Simulation summary

Sc6Te3S2 (space group C2) / hybrid DFT (HSE06) (remark: doubtful: the cell and its end members may not have kept one structure) / energy of mixing from Sc6S5 and Sc6Te5 in the C2/m structure 33.31 meV/atom